According to optB86b-vdW, AgTlSe [P21/m, no. 11] has a net magnetization of 0.00 Bohr magnetons per atom. At the DD-RSH-CAM with spin-orbit coupling level, LuTl2NaF6 [I4/m, no. 87] shows a calculated energy band gap of 7.26 eV. At the r²SCAN level, Mo2SrO7 [Cmme, no. 67] shows a K0 of 21 GPa. At the evGW0 from r2SCAN level, PtLi2S3 [C2/m, no. 12] shows a minimum direct band gap (evGW0) of 2.60 eV.